Q: What does PBEsol give for a nanosheet of PbPTe₃?
A: The mean 2D Young's modulus is 16.17 N/m.

Q: What does PBE give for a nanosheet of SnO (remark: doubtful: the differences between the cells may be largely numerical noise or rounding; without LO-TO splitting)?
A: The ω_max(Γ) is 554 cm⁻¹.